Compound, Space group, Functional, Intraband plasma frequency [eV]
Ga10ON8, "P3m1, #156", "r²SCAN, from the optical spectrum", 2.47